Calculated properties

The neutral Nb_Ta defect in K4NbO12Ta3 [Im-3m, No. 229] (40-atom cell, from the pure elements) was studied in r2SCAN+rVV10, where its formation enthalpy equals 0.78 eV. BaGa2LaPd2 [P-3m1, No. 164] was studied in HSE06, where its calculated E_gap equals 0.00 eV. Within PBEsol, the neutral Va_Sc defect (next to 3 Ga and 4 Pd) in Ga3PdSc4 [Pmm2, No. 25] (32-atom cell) is found to have a D(E) averaged from about 0.4 eV below to about 0.4 eV above EF of 0.794 states/eV per atom. Within HSE06, BeMgP4Sn2 [I-4, No. 82] is found to have an E_form of -0.31 eV per atom. The Pd_Si defect in dizirconium silicide (Zr2Si) [I4/mcm, No. 140] (1 in 8) was studied in r2SCAN, where its D(E) averaged from about 0.4 eV below to about 0.4 eV above EF equals 0.660 states/eV per atom. Within r2SCANh, P substituting for N (site 4 of 4) in In3AlN4 [Pc] (1 in 16) is found to have a calculated largest energy gap near the Fermi level of 1.250 eV and a calculated electronic gap between occupied and empty levels of 1.250 eV. The Ta_Ba defect in Ba2LaO6Ru [R-3, No. 148] (1 in 6) was studied in PBEsol (remark: doubtful: the cell isn't fully relaxed), where its substitution energy equals 0.46 eV. Cs3I5Mn [I4/mcm, No. 140] was studied in PBEsol, where its highest spin magnetic moment among all atomic sites equals 4.309 Bohr magnetons. Within HSE06, Sr2SiO4 [Fddd] is found to have an E_form of -3.09 eV per atom. In experiments on Sr2SiO4 (phase not stated), the formation enthalpy is -2304.5 kJ/mol (298 K). Within r2SCAN, Ta substituting for Hf (13-fold site) in Hf3Pd4Ge2Si2 [C2/m] (1 in 9) is found to have a D(E) averaged from about 0.4 eV below to about 0.4 eV above EF of 0.338 states/eV per atom. Al5Co2IrNiPt [Cm, No. 8] was studied in PBEsol, where its crystallographic density Dx equals 9.298 g cm⁻³, its average nearest-neighbor distance equals 2.477 Å, its a-axis lattice constant equals 17.05 Å, its b-axis lattice constant equals 4.142 Å, its unit-cell edge length c equals 7.128 Å and its β (conventional cell) equals 97.48 °. Within LDA, AlNiRh2 [Fm-3m, No. 225] (remark: doubtful: it includes the strain energy of another functional's geometry) is found to have an E_form of -0.46 eV per atom.